crystal & symmetry & method & magnetic moment [μB per atom] \\
\hline
Rb₂PdH₆ (rubidium palladium hydride) & Fm-3m & r2SCAN meta-GGA & 0.00 \\
Sc₂HfO (scandium hafnium oxide) & P6₃/mmc & r2SCAN meta-GGA & 0.00 \\